With HSE06+D3(BJ), we obtain for V3Te2 in I4/mmm a N(E) within ~0.2 eV of E_F of 0.556 states/eV per atom.
Calculations on a Ni2 Rh1 Sc4(0001) slab in R-3m, #166 (14.4 Å film) with DFT-HSE06 yield a N(E) within ~0.2 eV of E_F of 0.363 states/eV per atom.
Calculations on As1 C2 Cr4 Ge1 in P-6m2, #187 with DFT-HSE06 yield a N(E) within ~0.2 eV of E_F of 0.297 states/eV per atom, a spin polarization around the Fermi energy of -30.94 % and a largest local spin magnetic moment μ_spin of 2.403 μ_B.
With BLYP, we obtain for V2O3 (divanadium trioxide) in C2/m, #12 a N(E) within ~0.2 eV of E_F of 0.644 states/eV per atom.
With DFT-PBEsol, we obtain for a Ce1 Ru1 Sn1(010) slab in C2/m, #12 (4.8 Å film) a N(E) within ~0.2 eV of E_F of 1.106 states/eV per atom.
With DFT-r2SCAN, we obtain for an Al1 Mo1 Ti2(110) slab in P4/mmm, #123 (6.8 Å film) a N(E) within ~0.2 eV of E_F of 1.005 states/eV per atom.
Calculations on a Sb1 Se1 U1(100) slab in P4/nmm, #129 (6.1 Å film) with DFT-r2SCAN yield a N(E) within ~0.2 eV of E_F of 0.602 states/eV per atom and a spin polarization around the Fermi energy of 51.38 %.
With HSE12s, we obtain for Hf4AuZnC2 in P-6m2 a N(E) within ~0.2 eV of E_F of 0.430 states/eV per atom.
Calculations on a Fe1 Zn2(001) slab in I41/amd, #141 (16.3 Å film) with DFT-r2SCAN yield a N(E) within ~0.2 eV of E_F of 0.428 states/eV per atom, a spin polarization around the Fermi energy of -32.69 % and a largest local spin magnetic moment μ_spin of 2.936 μ_B.
With DFT (LDA), we obtain for a Ca1 Hg2(11-20) slab in P6/mmm, #191 (12.2 Å film) (remark: doubtful) a N(E) within ~0.2 eV of E_F of 0.617 states/eV per atom.
Calculations on Cu2 Si2 Zr1 in I4/mmm, #139 with DFT (LDA) yield a N(E) within ~0.2 eV of E_F of 0.259 states/eV per atom.
With DFT-HSE06, we obtain for a (100) surface slab of Ge1 Ni5 (about 11 Å thick) a N(E) within ~0.2 eV of E_F of 0.241 states/eV per atom, a spin polarization around the Fermi energy of -7.94 % and a largest local spin magnetic moment μ_spin of 0.877 μ_B.